{"compound": "Si36O75H6 model of amorphous SiO2 with a 1:6 OH-to-Si ratio", "system": "one Xe atom, lowest-energy solute site in one amorphous cell, centred 2.97 Å from the nearest atom of the solute-free host, minimum solute–host separation r(Xe–O) = 3.22 Å", "method": "PBE0-D3(BJ) on r2SCAN+rVV10 geometries", "remark": "not checked against measurements; the glass is a bond-switching model", "incorporation energy relative to the isolated gas species (negative if bound) [eV]": -0.10}
{"compound": "added Al atom in a-Zr41Si11N48", "system": "starting positions at the largest voids, after relaxation, mean over sites", "method": "RPBE on r2SCAN geometries", "remark": "not checked against measurements; a learned potential made the glass; the glass settled further at some sites", "solution energy referenced to bulk Al [eV]": 0.12}
{"compound": "OSG network (SiCOH) of composition Si32C16O48H32 whose bridging units are 25% CH2", "system": "one Kr atom, lowest-energy solute site in one amorphous cell, centred 3.05 Å from the nearest atom of the solute-free host, minimum solute–host separation r(Kr–H) = 3.11 Å", "method": "rev-vdW-DF2 on r2SCAN+rVV10 geometries", "remark": "not checked against measurements; the glass is a bond-switching model", "incorporation energy relative to the isolated gas species (negative if bound) [eV]": -0.31}
{"compound": "interstitial indium impurity in amorphous hydrogenated silicon-rich nitride (SiN:H, 13% H)", "system": "q = +1, midgap Fermi level, mean over the most stable site in each supercell", "method": "DD-PBE0 on r2SCAN geometries", "remark": "not checked against measurements; the glass is a bond-switching model", "E_sol vs. isolated In atom [eV]": -1.03}
{"compound": "organosilicate glass (SiCOH) with one methyl group to three Si (modelled as Si30C10O55H30)", "system": "one HF molecule, at one cell's lowest site, centred 2.27 Å from the nearest atom of the undisturbed glass, closest contact H to O 1.67 Å", "method": "r2SCAN on r2SCAN+rVV10 geometries", "remark": "not checked against measurements; the glass is a bond-switching model", "incorporation energy relative to the isolated gas species (negative if bound) [eV]": -0.41}
{"compound": "TaC (tantalum carbide)", "space_group": "Fm-3m", "system": "Mn_Ta center", "method": "optB86b-vdW on r2SCAN geometries", "remark": "not checked against measurements", "dissolution energy of Mn with elemental bulk Mn and Ta as reference states [eV]": 2.35}
{"compound": "added Al atom in a-Si2N2O", "system": "q = +1, midgap Fermi level, mean over the most stable site in each supercell", "method": "PBEsol on r2SCAN geometries", "remark": "not checked against measurements; a learned potential made the glass; the guest binds to a flaw of the glass in some cells; the glass settled further in some cells; this method may prefer other sites", "solution energy referenced to bulk Al [eV]": -0.06, "E_sol vs. isolated Al atom [eV]": -3.87}
{"compound": "interstitial Ag in a-Si:H with 10 at.% H", "system": "q = +1, midgap Fermi level, mean over the most stable site in each supercell", "method": "DD-PBE0 on r2SCAN geometries", "remark": "not checked against measurements; a learned potential made the glass; the glass settled further in some cells", "E_sol vs. isolated Ag atom [eV]": -2.07}
{"compound": "added Tl atom in a-InGaZnO4", "system": "q = +1, midgap Fermi level, mean over the most stable site in each supercell", "method": "r2SCAN+rVV10 on r2SCAN geometries", "remark": "not checked against measurements; a learned potential made the glass; charge or spin leaves the guest in some cells", "solution energy referenced to bulk Tl [eV]": -1.15, "E_sol vs. isolated Tl atom [eV]": -3.50}
{"compound": "CuAl2 (copper dialuminide)", "space_group": "I4/mcm", "system": "Mn_Cu center, chemical potentials bounded by the elemental phases or spontaneous vacancy formation, competing compounds not considered", "method": "DFT-r2SCAN", "remark": "not checked against measurements", "dissolution energy of Mn from bulk Mn (Cu-rich) [eV]": 0.37, "dissolution energy of Mn from bulk Mn (Al-rich) [eV]": -0.11}
{"compound": "added Co atom in a-HfO2", "system": "q = +1, midgap Fermi level, mean over the most stable site in each supercell", "method": "PBEsol on r2SCAN geometries", "remark": "not checked against measurements; a learned potential made the glass", "solution energy referenced to bulk Co [eV]": 1.74, "E_sol vs. isolated Co atom [eV]": -4.08}
{"compound": "Ta (tantalum)", "space_group": "Im-3m", "system": "Ru_Ta center", "method": "RPBE on r2SCAN geometries", "remark": "not checked against measurements", "solution energy of Ru relative to bulk Ru [eV]": -1.11}
{"compound": "Si28B6P4O75 model of BPSG with three B and two P for every 14 Si", "system": "one CO molecule, at the minimum-energy site of one simulation cell, centre 2.84 Å from the closest atom of the guest-free glass, closest contact O···O = 2.89 Å", "method": "r2SCAN on r2SCAN+rVV10 geometries", "remark": "not checked against measurements; the glass is a bond-switching model", "incorporation energy relative to the isolated gas species (negative if bound) [eV]": -0.04}
{"compound": "Rh (rhodium)", "space_group": "Fm-3m", "system": "Mo_Rh center", "method": "optB86b-vdW on r2SCAN geometries", "remark": "not checked against measurements", "solution energy of Mo relative to bulk Mo [eV]": -0.99}
{"compound": "added Ru atom in a-Ru37Ta37N26", "system": "starting positions at the largest voids, after relaxation, mean over sites", "method": "RPBE on r2SCAN geometries", "remark": "not checked against measurements; a learned potential made the glass", "solution energy referenced to bulk Ru [eV]": 1.07}
{"compound": "added Ge atom in a-Ru50Ta50", "system": "starting positions at the largest voids, after relaxation, mean over sites", "method": "PBEsol on r2SCAN geometries", "remark": "not checked against measurements; a learned potential made the glass", "solution energy referenced to bulk Ge [eV]": -0.51, "formation energy of the saddle-point configuration of the lowest-barrier hop, with μ_Ge = E(bulk Ge) [eV]": 0.79}